Calculated properties

r2SCAN run on Au1 Fe2 Pt1, film with its surfaces parallel to the (110) planes, approximately 8 Å thick, with Li on the outermost Au sites finished: net spin moment = 1.69 Bohr magnetons per atom